DFT results

Within SG4, tetragonal ZnBeSe2 (I-42d) is found to have a static dielectric constant of 9.1.

Y2S3 (Fddd) was studied in GGA-PBEsol, where its static dielectric constant equals 15.6.